First-principles data

Compound, Space group, System, Functional, Remark, Substitution energy [eV]
Cd6SSe2Te3, "Cm, No. 8", "cadmium-site gallium (Ga(Cd)) (site 5 of 6), 1 out of 18", r²SCAN, doubtful, 1.2
CuPt3Ba2Ge4, "C222, No. 21", "platinum-site nickel (Ni(Pt)) (4-fold site), 1 out of 9", GGA-PBEsol, -, 0.8